Within rev-vdW-DF2, SiF$_4$* → SiF$_3$* + F* on Cl-precovered, Si-terminated TaSi$_2$(10$\bar{1}$2) (3.9 Cl/nm²) (periodic surface cell of 1.53 square nanometres) is found to have a Si-F distance in the transition state (breaking bond) of 1.70 Å, a magnitude of the transition state's imaginary frequency (rigid slab) of 70 cm-1, a net Bader charge on the adsorbate in the transition state of -0.40 e and a zero-point correction to the forward barrier of -0.04 eV.